tetragonal HfTaN (P4/nmm); PBEsol; density of states N(E) averaged over approximately E_F ± 0.2 eV 0.487 states/eV per atom; modulus of rigidity (Hill average) 111.8 GPa; Young's modulus E in the Hill approximation 290.3 GPa; elastic stiffness coefficient c11 331.5 GPa; elastic stiffness coefficient c12 187.5 GPa; elastic stiffness coefficient c13 170.8 GPa
hexagonal PdCu2Sn2(11-20) slab (P-6m2), t_film = 6.6 Å; optB88-vdW; density of states N(E) averaged over approximately E_F ± 0.2 eV 0.482 states/eV per atom
tetragonal FeRh2Ge(100) slab (I4/mmm), t_film = 4.0 Å; PBEsol; density of states N(E) averaged over approximately E_F ± 0.2 eV 1.049 states/eV per atom; spin polarization near E_F -44.94 %; maximum site-projected spin moment 3.213 μB
tetragonal ZrTa2Fe3 (P4/mmm); mTASK; density of states N(E) averaged over approximately E_F ± 0.2 eV 0.580 states/eV per atom; spin polarization near E_F -4.54 %; maximum site-projected spin moment 2.474 μB
orthorhombic CaSn2Bi2(001) slab (Cmcm), t_film = 4.6 Å; PBEsol; density of states N(E) averaged over approximately E_F ± 0.2 eV 0.444 states/eV per atom
W2MoVO8, (010) film, about 10 Å thick (on the ordered crystal's own axes); r2SCAN (remark: doubtful); density of states N(E) averaged over approximately E_F ± 0.2 eV 0.260 states/eV per atom; spin polarization near E_F -11.88 %; maximum site-projected spin moment 1.593 μB
Ti3Ir2NiIn2Al (Amm2), (010) surface, 12.6 Å film; HSE06; density of states N(E) averaged over approximately E_F ± 0.2 eV 0.456 states/eV per atom
NiAl (P3m1), (11-20) surface, 5.4 Å film; r2SCAN; density of states N(E) averaged over approximately E_F ± 0.2 eV 0.775 states/eV per atom
V8Pt, film with its surfaces parallel to the (101) planes, thickness ≈ 11 Å, indexed as {310} in the underlying cubic cell, Ta substituted for the outermost V; PBEsol; density of states N(E) averaged over approximately E_F ± 0.2 eV 0.999 states/eV per atom
tetragonal Ti5In2Bi(100) slab (I4/mmm), t_film = 4.2 Å; LDA; density of states N(E) averaged over approximately E_F ± 0.2 eV 1.299 states/eV per atom
monoclinic SrPt2In2(110) slab (C2/m), t_film = 12.1 Å; WC; density of states N(E) averaged over approximately E_F ± 0.2 eV 0.508 states/eV per atom
Zr2MoRh (Fm-3m), (110) surface, 9.2 Å film; HSE06; density of states N(E) averaged over approximately E_F ± 0.2 eV 0.658 states/eV per atom